compound	system	theory	remark	result
a bilayer of α-In2Se3-type Al2Te3 (fourfold side up) on α-In2Se3-type Al2Te3 (fourfold side down) in AbBcA CaBbC stacking	sites lettered from the bottom, anions in capitals	r²SCAN+rVV10	not checked against measurements	energy relative to the AbBcA BcAaB stacking 10.27 meV per unit cell; van der Waals gap (distance between facing atomic planes) 3.555 angstrom; interlayer shear mode (SM) frequency for rigid layers 10.6 1/cm; out-of-plane rigid-layer mode frequency 20.7 1/cm
bilayer of α-In2Se3-type Al2Se3 (fourfold side up) on α-In2Se3-type Al2Se3 (fourfold side down) midway between AbBcA BcAaB and AbBcA CaBbC stacking	stacking notation starts at the bottom, capitals mark anions	rev-vdW-DF2	not checked against measurements; sensitive to the choice of valence shells	energy relative to the AbBcA BcAaB stacking 20.66 meV per unit cell; van der Waals gap (distance between facing atomic planes) 3.340 angstrom